Calculated properties

SiCl3 adsorbed on Si-terminated CoSi2(111) / rev-vdW-DF2 / smallest bond length between Si of the adsorbate and Co of the surface: 2.29 Å / internal Cl-Si bond length of the adsorbate: 2.10 Å
SiCl(CH3)2 adsorbed on the Co (0001) facet / rev-vdW-DF2 (remark: some starts fell apart, so it may be short-lived) / smallest bond length between Si of the adsorbate and Co of the surface: 2.25 Å / smallest bond length between Cl of the adsorbate and Co of the surface: 2.40 Å / internal C-Si bond length of the adsorbate: 1.89 Å / internal Si-Cl bond length of the adsorbate: 2.25 Å
Si2* on Al/Co-terminated CoAl(110) / rev-vdW-DF2 / smallest bond length between Si of the adsorbate and Co of the surface: 2.27 Å / smallest bond length between Si of the adsorbate and Al of the surface: 2.73 Å / d(Si–Si) in the adsorbate: 2.51 Å
SiFI2* on Co/Si-terminated CoSi(100) / rev-vdW-DF2 (remark: some starts fell apart, so it may be short-lived) / smallest bond length between Si of the adsorbate and Co of the surface: 2.18 Å / smallest bond length between I of the adsorbate and Co of the surface: 2.61 Å / internal F-Si bond length of the adsorbate: 1.62 Å / longest intra-adsorbate Si-I bond length: 2.81 Å